At the DFT-LDA level, AgTaO3 perovskite (relaxed to zero stress, R-3c symmetry, referred to the pseudocubic cell with a ≤ b ≤ c) (remark: the same calculation in r2SCAN+rVV10 missed its lab check; the soft mode is very sensitive to the pseudopotentials) shows a soft-mode frequency along the a axis of 52 1/cm, a soft-mode frequency ω_s in the b direction of 52 1/cm, a wavenumber of the soft transverse optical phonon polarised along c of 52 1/cm, an a-axis soft-mode contribution normalized to the a-axis ionic dielectric constant of 0.13, a soft-mode share of the b-axis lattice permittivity of 0.13 and a relative contribution of the soft mode to the lattice dielectric constant along c of 0.43.
According to DFT (PBEsol), Ruddlesden-Popper Sr5Ti4O13 ((001) film at 0% biaxial strain, space group Ccc2, the ideal Ruddlesden-Popper cell's axes a ≤ b) (remark: the same calculation in r2SCAN+rVV10 missed its lab check; functionals disagree on whether it's polar; the cell is polar, so this may be a frozen ferroelectric's response; r2SCAN+rVV10 missed a lab check of how strain shifts anatase's soft mode) has a soft-mode frequency along the a axis of 22 1/cm, a soft-mode frequency ω_s in the b direction of 22 1/cm, a wavenumber of the soft transverse optical phonon polarised along c of 169 1/cm, an a-axis soft-mode contribution normalized to the a-axis ionic dielectric constant of 0.74, a soft-mode share of the b-axis lattice permittivity of 0.74 and a relative contribution of the soft mode to the lattice dielectric constant along c of 0.19.
According to DFT (PBEsol), TiO2 in the rutile structure ((100) film at +3% biaxial strain, space group Pnn2, the ideal rutile cell's axes) (remark: the same calculation in r2SCAN+rVV10 missed its lab check; the cell is polar, so this may be a frozen ferroelectric's response; r2SCAN+rVV10 missed a lab check of how strain shifts anatase's soft mode; undoped rutile TiO2 comes out much too soft) has a soft-mode frequency along the a axis of 163 1/cm, a soft-mode frequency ω_s in the b direction of 137 1/cm, a wavenumber of the soft transverse optical phonon polarised along c of 206 1/cm, an a-axis soft-mode contribution normalized to the a-axis ionic dielectric constant of 0.96, a soft-mode share of the b-axis lattice permittivity of 0.97 and a relative contribution of the soft mode to the lattice dielectric constant along c of 0.97.
According to DFT-LDA, rutile TiO2 codoped with 2 Sc_Ti and 2 Sb_Ti per 8 f.u. (lowest-energy configuration found, zero stress, space group C2/m, axes of the ideal rutile cell with a ≤ b) (remark: the same calculation in r2SCAN+rVV10 missed its lab check; undoped rutile TiO2 comes out much too soft) has a soft-mode frequency along the a axis of 198 1/cm, a soft-mode frequency ω_s in the b direction of 198 1/cm, a wavenumber of the soft transverse optical phonon polarised along c of 333 1/cm, an a-axis soft-mode contribution normalized to the a-axis ionic dielectric constant of 0.13, a soft-mode share of the b-axis lattice permittivity of 0.13 and a relative contribution of the soft mode to the lattice dielectric constant along c of 0.70.
According to DFT (PBEsol), In-doped anatase TiO2 with 2 In substituting for Ti and 1 oxygen vacancy per 24 formula units (minimum-energy arrangement among those tried, cell and ions relaxed to zero stress, Pmm2, a ≤ b along the undistorted anatase axes) (remark: the same calculation in r2SCAN+rVV10 missed its lab check; the cell is polar, so this may be a frozen ferroelectric's response) has a soft-mode frequency along the a axis of 55 1/cm, a soft-mode frequency ω_s in the b direction of 238 1/cm, a wavenumber of the soft transverse optical phonon polarised along c of 289 1/cm, an a-axis soft-mode contribution normalized to the a-axis ionic dielectric constant of 0.31, a soft-mode share of the b-axis lattice permittivity of 0.46 and a relative contribution of the soft mode to the lattice dielectric constant along c of 0.14.
According to DFT (PBEsol), LaAlO3 perovskite (film orientation: (001), biaxial strain: -2%, SG: I4/mcm, axes: pseudocubic, a ≤ b) (remark: the same calculation in r2SCAN+rVV10 missed its lab check; r2SCAN+rVV10 missed a lab check of how strain shifts anatase's soft mode) has a soft-mode frequency along the a axis of 189 1/cm, a soft-mode frequency ω_s in the b direction of 189 1/cm, a wavenumber of the soft transverse optical phonon polarised along c of 190 1/cm, an a-axis soft-mode contribution normalized to the a-axis ionic dielectric constant of 0.76, a soft-mode share of the b-axis lattice permittivity of 0.76 and a relative contribution of the soft mode to the lattice dielectric constant along c of 0.76.
At the DFT (PBEsol) level, LaLuO3 perovskite (film orientation: (001), biaxial strain: -2%, SG: P21/m, axes: pseudocubic, a ≤ b) (remark: the same calculation in r2SCAN+rVV10 missed its lab check; r2SCAN+rVV10 missed a lab check of how strain shifts anatase's soft mode) shows a soft-mode frequency along the a axis of 133 1/cm, a soft-mode frequency ω_s in the b direction of 71 1/cm, a wavenumber of the soft transverse optical phonon polarised along c of 74 1/cm, an a-axis soft-mode contribution normalized to the a-axis ionic dielectric constant of 0.19, a soft-mode share of the b-axis lattice permittivity of 0.24 and a relative contribution of the soft mode to the lattice dielectric constant along c of 0.17.
At the DFT-LDA level, a coherent, periodic multilayer of rock-salt-type MgO and BeO with layers parallel to (111) (period of 3 + 1 cation planes, relaxed to zero stress, C2/m, pseudocubic frame with a ≤ b ≤ c) (remark: the same calculation in r2SCAN+rVV10 missed its lab check; the rock-salt cell is probably only metastable) shows a soft-mode frequency along the a axis of 402 1/cm, a soft-mode frequency ω_s in the b direction of 357 1/cm, a wavenumber of the soft transverse optical phonon polarised along c of 357 1/cm, an a-axis soft-mode contribution normalized to the a-axis ionic dielectric constant of 0.14, a soft-mode share of the b-axis lattice permittivity of 0.16 and a relative contribution of the soft mode to the lattice dielectric constant along c of 0.16.